Calculated properties

C2/c Bi2Se3O10(11-1) on Fm-3m SnTe(100) by r2SCAN+rVV10 with HSE06 band edges => valence band lineup (film measured from the substrate) -3.84 eV, conduction band lineup (film measured from the substrate) 0.593 eV
hexagonal NbN (10-11) on top of Bi2Te3 (0001) by r2SCAN+rVV10 (remark: this method failed a lab check: work of separation) => work of separation (WoS) 1.80 J/m2
ZrSe2/W0.5Mo0.5S2 van der Waals heterostructure by r2SCAN+rVV10 => adhesion energy 15.6 meV/Å², separation between the two sheets 3.42 Å, interface dipole Δ 0.0347 eV
In2Ge2O7 (010) on top of CuInS2 (101) by r2SCAN+rVV10 => work of separation (WoS) 1.16 J/m2, smallest cross-interface atomic separation 2.11 Å, interface dipole Δ -0.578 eV